First-principles data

compound  system  theory  remark  classical capture barrier from the configuration-coordinate curves (hole capture at charge +1) [eV]
4H-SiC  sulfur-carbon pair (S$_\text{C}$–C$_\text{i}$), at the h site of C, total magnetic moment 0 μ_B for q = +2 and 1 μ_B for q = +1  r²SCAN  it has rearranged away from the named sites; the pair isn't bound at some charges; the carrier changes its orbital on the way; such barriers missed their lab check, and real ones can be far lower  0.00